Calculated properties

At the r²SCAN level, BaAuIn (P-6m2) shows a per-atom electron population of the occupied In(5p) states of 2.6 and a barycentre of the filled part of the In 5p band referenced to the Fermi energy of -1.82 eV.
At the r²SCAN level, hexagonal Lu5Pt3 (P63/mcm) shows an average net Bader charge per Lu atom of 1.40 e and an average net Bader charge per Pt atom of -2.33 e.
According to r²SCAN, hexagonal TiNbGeC (P-6m2) has a real part of the dielectric constant at a wavelength of 633 nm of 1.2 and an ε_2 at 633 nm of 17.
According to r²SCAN, orthorhombic Zr4NiRu3 (Pmmm) has an elastic constant C44 of 74.8 GPa, an elastic constant C55 of 64.7 GPa and an elastic constant C66 of 65.2 GPa.